crystal	symmetry	system	method	result
PbHfO3	R-3	gap: G0W0, wavelength: 193, period: 100, width: 30, height: 150	r2SCAN with the gap of G0W0@r2SCAN, with independent particles	film's refractive index n at 193 nm 2.72; film's extinction coefficient k at 193 nm 1.01
tetragonal CuZnAuSiTe4	I-4, tetragonal	temperature: 300, bands: hse06, carriers: electrons, doping: 19	perturbation theory (r2SCAN)	electronic permittivity, as AMSET was given it 12.5